[rev-vdW-DF2] hydroxylated (1̄11) face of monoclinic-phase HfO₂ with singly coordinated OH at 2.3 nm⁻² and bridging OH at 2.3 nm⁻², band of the antisymmetric C-H stretch of CH3 bonded to C (3 modes per cell) at the reacting site after the step O-H* + GaEt3 → O-GaEt2* + C2H6, simulation cell of 1.3 nm² (remark: not checked against measurements; the product may have lower forms): IIR per cell (E ⊥ surface) = 41 km/mol
[GGA-PBEsol] bare Mo(110), band of the symmetric Mo-C stretch of CH bonded to two C and two Mo (mixed with the Mo-C stretch of CH bonded to two C and Mo; skeletal bend at CH bonded to two C and two Mo; one mode per cell) at the reacting site after the step RuCp2 → Ru(C5H5)* + C5H5*, 1.1 nm² cell (remark: not checked against measurements; the product may have lower forms): IIR per cell (E ⊥ surface) = 0.1 km/mol
[GGA-PBEsol] β-Si₃N₄(0001) covered with NH₂ (6.0 nm⁻²) and NH (6.0 nm⁻²), band of the symmetric N-H stretch of weakly hydrogen-bonded NH2 bonded to Hf and Si (the lower in wavenumber of 2 such; one mode per cell) at the reacting site before the step N-HfCl(NH2)2* + NH3 → N-Hf(NH2)3* + HCl (earlier: HfCl4 binds at N-H and loses Cl as HCl, then NH3 replaces the grafted group's Cl with NH2, releasing HCl (twice)), simulation cell of 1.5 nm² (remark: not checked against measurements; rough, from few k-points): in-plane infrared intensity Ix + Iy per cell = 24 km/mol
[rev-vdW-DF2] amorphous SiO2 with 4.1 Si-CH3 per nm², band of the rock of CH3 bonded to Si (mixed with the motion of the slab's own bonds; the higher in wavenumber of 2 such; 10 modes per cell), 1.5 nm² cell (remark: not checked against measurements; one small patch, and a learned potential made the glass; less sure, as it couples to atoms that were held): IIR per cell (E ⊥ surface) = 110 km/mol
[rev-vdW-DF2] hydroxylated α-Al2O3(0001), with 15.3 bridging OH per nm², band of the bend of CH bonded to two C and Ru (mixed with the bend of OH bonded to two Al; the 5th highest in wavenumber of 5 such; 6 modes per cell) at the reacting site after the step O-H* + RuCp2 → O-Ru(C5H5)* + CpH, 1.4 nm² cell (remark: not checked against measurements; the product may have lower forms): IIR per cell (E ⊥ surface) = 97 km/mol
[rev-vdW-DF2] otherwise H-terminated Ge(110), band of the rock of BH2 bonded to Ge (one mode per cell) at the reacting site after the step BH3(g) → BH2* + H* (at two bonded surface atoms (bare Ge and bare Ge)), simulation cell of 1.4 nm² (remark: not checked against measurements; the product may have lower forms): IIR per cell (E ⊥ surface) = 0.0 km/mol
[GGA-PBEsol] amorphous InGaZnO₄ surface with 6.9 OH groups per nm², band of the bend of OH bonded to Ga (the lower in wavenumber of 2 such; one mode per cell) at the reacting site after the step O-H* + O-AlMe2* → (O)2AlMe* + CH4 (earlier: AlMe3 monomer binds at O-H and loses Me as CH4), simulation cell of 1.2 nm² (remark: not checked against measurements; one small patch, and a learned potential made the glass; another conformer than in r2SCAN+rVV10; the product may have lower forms): IIR per cell (E ⊥ surface) = 24 km/mol
[GGA-PBEsol] MgO(111) with a bridging OH density of 13.1 nm⁻², band of the C-H stretch of CH3 bonded to N (the 3rd highest in wavenumber of 3 such; 6 modes per cell) at the reacting site after the step O-H* + Hf(NMe2)4 → O-Hf(NMe2)3* + HNMe2, simulation cell of 0.9 nm² (remark: not checked against measurements; the product may have lower forms; rough, from few k-points): in-plane infrared intensity Ix + Iy per cell = 1700 km/mol
[r2SCAN+rVV10] Si(001)-(2×1) slab with the remaining surface sites passivated by hydrogen, band of the rock of BH2 bonded to Ge and Si (one mode per cell) at the reacting site after the step BH3(g) → BH2* + H* (at the two atoms of one dimer (bare Si and bare Ge)), simulation cell of 2.4 nm² (remark: not checked against measurements; other bonds also changed, which the equation doesn't show; the product may have lower forms): IIR per cell (E ⊥ surface) = 0.0 km/mol
[r2SCAN+rVV10] Ir(111) (clean), band of the symmetric Ru-C stretch of CH bonded to two C and Ru (one mode per cell) at the reacting site after the step RuCp2 → Ru(C5H5)* + C5H5*, simulation cell of 1.0 nm² (remark: not checked against measurements; the product may have lower forms): IIR per cell (E ⊥ surface) = 1.0 km/mol
[r2SCAN+rVV10] H-terminated 4H-SiC(0001) (one H per surface Si atom), band of the rock of CH3 bonded to N (mixed with the antisymmetric N-C stretch of CH3 bonded to N; the 3rd highest in wavenumber of 3 such; 6 modes per cell) at the reacting site after the step Si-H* + Hf(NMe2)4 → Si-Hf(NMe2)3* + HNMe2, simulation cell of 1.0 nm² (remark: not checked against measurements; the product may have lower forms): IIR per cell (E ⊥ surface) = 1.1 km/mol
[r2SCAN+rVV10] W(110), with half a layer of O in threefold hollows (2×1), band of the antisymmetric C-H stretch of CH3 bonded to Si (6 modes per cell) at the reacting site after the step SiMe3(NMe2) → SiMe3* + NMe2*, 1.1 nm² cell (remark: not checked against measurements; the product may have lower forms): IIR per cell (E ⊥ surface) = 16 km/mol
[rev-vdW-DF2] bare Rh(111), band of the antisymmetric C-H stretch of CH3 bonded to two Rh (one mode per cell) at the reacting site before the step Me* + H* → CH4 (earlier: CH4 dissociates at a bond to H), 1.0 nm² cell (remark: not checked against measurements): IIR per cell (E ⊥ surface) = 0.0 km/mol
[GGA-PBEsol] clean Si₀.₂₅Ge₀.₇₅(001)-2×1, band of the wag of SiH2 bonded to C and Si (mixed with the rock of CH3 bonded to Si; Si-C stretch of CH3 bonded to Si; one mode per cell) at the reacting site after the step SiH3CH3(g) → SiH2CH3* + H* (at the two atoms of one dimer (bare Si and bare Si)), simulation cell of 2.5 nm² (remark: not checked against measurements; the product may have lower forms; rough, from few k-points): in-plane infrared intensity Ix + Iy per cell = 25 km/mol
[rev-vdW-DF2] bare Al(111), band of the bend of CH bonded to two C (the 6th highest in wavenumber of 6 such; 2 modes per cell) at the reacting site after the step RuCp2 → Ru(C5H5)* + C5H5*, 1.1 nm² cell (remark: not checked against measurements; the product may have lower forms): IIR per cell (E ⊥ surface) = 32 km/mol
[GGA-PBEsol] Ru(0001) (clean), band of the rock of CH2 bonded to C and two Ru (mixed with the wag of CH2 bonded to C and two Ru; twist of CH2 bonded to C and two Ru; the highest in wavenumber of 3 such; one mode per cell) at the reacting site after the step Et* → CH2=CH2* + H* (earlier: Et is adsorbed alone), simulation cell of 1.0 nm² (remark: not checked against measurements; the product may have lower forms): IIR per cell (E ⊥ surface) = 0.0 km/mol